Calculated properties

Calculations on HoICl2 in C2/m with r²SCAN+rVV10 (remark: 4f levels left out) yield a calculated band gap of 3.81 eV. With PBEsol+DMFT at 600 K, we obtain for trigonal Ga2N2Ti3V in P3m1, No. 156 a magnetic ions' share of the states at the poorer edge of the gap by DMFT, taken as 0 if there is no gap or a wide band sets it of 0.00 %. Calculations on La3Al2Ge2 in Immm with r2SCAN yield an energy of formation of -0.81 eV/atom. With RPBE, we obtain for TiCrAs in P-62m (compare: mixture) a volume in RPBE of 14.93 Å³ per atom, a formation energy in RPBE of -0.497 eV per atom and a largest moment on an atom in RPBE of 1.63 μB. With DD-r²SCANH with spin-orbit coupling, we obtain for orthorhombic Br5LaTl2 in Pnma, No. 62 a calculated band gap of 4.53 eV. Calculations on a (116)-oriented tetragonal B2Co2Hf surface in I4/mmm, No. 139 (spin-paired calculation) with r2SCAN yield a surface energy of 2.97 J/m2. With r2SCAN, we obtain for YVFe11 in Imm2 a density of 7.24 g/cm³, an energy above competing phases of 27 meV/atom, a cohesive energy of 4.65 eV/atom and a states at Fermi level of 0.43 per eV per atom. Calculations on hexagonal SiTi2 in P-62m, No. 189 with r2SCAN yield a density of 4.38 g/cm³, a cohesive energy of 5.39 eV/atom and a states at Fermi level of 0.469 per eV per atom. Calculations on orthorhombic CuOTi3 in Cmcm, No. 63 with r2SCAN yield a net moment of 0.00 μB/atom. With HSE06, we obtain for CaAl2As2O7 in R32 a calculated least direct gap of 5.66 eV. Calculations on tetragonal FeNb4P in P4/mcc, No. 124 with PBEsol yield a density of 8.27 g/cm³, an energy above competing phases of 79 meV/atom and a states at Fermi level of 1.04 per eV per atom. With r²SCAN+rVV10, we obtain for monoclinic Cu2GeHgSSe3 in Cm, No. 8 a shear modulus of 25 GPa and a Young's modulus of 66 GPa.